First-principles data

Task: estimate the r2SCAN-L result for a neutral vanadium-site vacancy in B6MoV2 (#191) (pure-element reservoirs, 54-atom supercell) (remark: doubtful: it includes the strain energy of another functional's geometry).
Answer: formation energy 1.24 eV

Task: estimate the HSE06+D3(BJ) result for neutral sulfur on the platinum site in PtS4Ti (#164) (pure-element reservoirs, 36-atom supercell) (remark: doubtful: it includes the strain energy of another functional's geometry).
Answer: formation energy 2.98 eV